At the r²SCAN+rVV10 level, tetrakis(dimethylamido)hafnium adsorbed on a full inhibitor layer of (dimethylamino)dimethyl(octyl)silane (bound by SiMe2(nOct)(NMe2) + H* → SiC10H23* + C2H7N; 2.8 per nm²), less one molecule per cell, on amorphous SiO₂ with 4.1 OH per 100 Å² of surface (1.45 nm² supercell) (remark: a better pose may have been missed; one patch of a glass that a learned potential made; the reference layer relaxed to a lower form; the slab has a lower form) shows a shortest intermolecular H···H contact (molecule to inhibitor) of 2.25 Å, a Hf height of the precursor above the pristine layer's top heavy atom of -1.4 Å and a net Bader charge of the adsorbed molecule of 0.00 e.

According to r²SCAN+rVV10, bis(cyclopentadienyl)dimethylhafnium adsorbed on a full inhibitor layer of aniline (bound by aniline → C6H6N* + ½ H2; 2.7 per nm²) on clean W(110) (1.48 nm² supercell) (remark: its electronic state is in doubt) has a shortest intermolecular H···H contact (molecule to inhibitor) of 2.06 Å, a Hf height of the precursor above the pristine layer's top heavy atom of 1.7 Å and a net Bader charge of the adsorbed molecule of 0.00 e.